According to DFT (PBEsol), Sr6PtBi2(10-10) (P-62m) (15.2 Å thick) has a work function of 2.60 eV. At the rev-vdW-DF2 level, substitutional P on the Ge site (P_{Ge}) (site 14 of 14) in ordered Sn0.125Ge0.875 (Pm) (doped with 7.14% phosphorus) shows a density of states within about 0.4 eV of the Fermi level of 0.209 states/eV per atom. At the optPBE-vdW level, Hf4SnGe (P4/mcc) shows a density of states within about 0.4 eV of the Fermi level of 0.492 states/eV per atom. According to DFT (r2SCAN), Co2NiAl3(11-20) (P3m1) (4.0 Å thick) has a density of states within about 0.2 eV of the Fermi level of 0.644 states/eV per atom, a spin polarisation near the Fermi level of -16.53 % and a largest spin moment on one atom of 2.014 μB. According to DFT (r2SCAN), BaPdGe2 (R-3m) has a lattice constant a of 4.312 Å, a lattice constant c of 17.82 Å, a density of 6.753 g/cm³, a mean distance to the nearest neighbour of 2.783 Å and a shortest distance between two atoms of 2.596 Å. According to DFT (PBEsol), Ag2MnSnS4 (I-42m) (remark: doubtful: the moment doesn't fit the electron count, so bands are partly filled on this k-mesh) has a density of states within about 0.4 eV of the Fermi level of 0.152 states/eV per atom, a spin polarisation near the Fermi level of 47.38 % and a largest spin moment on one atom of 4.035 μB. At the SevenNet-0 (machine-learned potential) level, platinum monoboride(10-10) (P-3m1) (15.9 Å thick) shows a surface energy of 1.31 J/m². At the AM05 level, substitutional F on the O site (F_{O}) (site 3 of 4) in ordered Mg0.5Zn0.5O (Cmmm) (1 out of 12) (remark: doubtful: it includes the strain energy of another functional's geometry) shows a substitution energy of 1.04 eV. At the DFT (r2SCAN) level, Ti8MnWCo2 (C2/m) shows a density of 6.943 g/cm³, a mean distance to the nearest neighbour of 2.570 Å, a lattice constant a of 8.614 Å, a lattice constant b of 8.637 Å, a lattice constant c of 5.213 Å and a β of the conventional cell of 114.2 °. At the DFT (PBEsol) level, substitutional Al on the Mn site (Al_{Mn}) in Ag4Mn3Te8 (R-3m) (1 out of 6) shows a substitution energy of -0.73 eV. According to r²SCAN+SOC, a neutral interstitial B atom (B_{i}) in La2Pd4GaAs3 (P-4m2) (calculated in a cell of 30 atoms) has a density of states within about 0.4 eV of the Fermi level of 0.403 states/eV per atom. Experimentally, CuCNS (β, R3m) has an optical gap of 3.6 eV (p-type, absorption edge at 345 nm, diffuse reflectance). According to SCAN0, substitutional Hf on the Cu site (Hf_{Cu}) in 3R beta-CuCNS (1 out of 8) (remark: doubtful) has a calculated widest gap near the Fermi level of 1.924 eV. At the PET-OMAD-S (machine-learned potential) level, SrCaNCl (R3m) shows a lowest optical phonon at the zone centre (negative if imaginary) of 116.5 cm⁻¹. According to hybrid DFT (HSE06), substitutional H on the O site (H_{O}) (site 1 of 6) in Y4Zr3O12 (P-1) (1 out of 24) has a substitution energy of 5.73 eV. At the DFT (PBEsol) level, a neutral Cl vacancy in CsClF2 (C2/m) (32-atom cell) shows a net spin moment of the cell of 1 μB and a largest spin moment on one atom of 0.196 μB. According to rVV10, a sheet of VSe2H (R3m) (1 layer) has a formation energy of -0.41 eV per atom. At the DFT (r2SCAN) level, the (10-11) surface of InAu3Sn3 (R-3) (13.1 Å film) shows a work function of 4.42 eV. According to r²SCAN+D3(BJ)-ATM, the neutral Zn self-interstitial (Zn_{i}) in Zr4ZnO2 (P21/m) (calculated in a cell of 28 atoms) has a density of states within about 0.4 eV of the Fermi level of 0.490 states/eV per atom. At the LDA (VWN) level, VNiGe (Pnma) shows a density of states within about 0.4 eV of the Fermi level of 0.823 states/eV per atom. According to DFT (PBEsol), a neutral Te-on-As antisite (Te_{As}) in La2AsTe (P4/mmm) (calculated in a cell of 32 atoms) (remark: doubtful) has a density of states within about 0.4 eV of the Fermi level of 0.512 states/eV per atom. At the hybrid DFT (HSE06) level, Sn substituting for Al in SrNiAl2 (Cmcm) (1 in 16) shows a substitution energy of -0.16 eV. According to LAK, substitutional Ge on the In site (Ge_{In}) in YSc2InN4 (Pmmm) (1 out of 4) (remark: doubtful: it includes the strain energy of another functional's geometry) has a substitution energy of 1.81 eV. At the hybrid DFT (HSE06) level, YNi4GaAl2(11-20) (R-3m) (10.0 Å thick) (remark: doubtful: it includes the strain energy of another functional's geometry) shows a surface energy of 1.66 J/m². At the DFT (r2SCAN) level, ScPd7Ga2(100) (I4/mmm) (8.0 Å thick) shows a density of states within about 0.2 eV of the Fermi level of 0.336 states/eV per atom.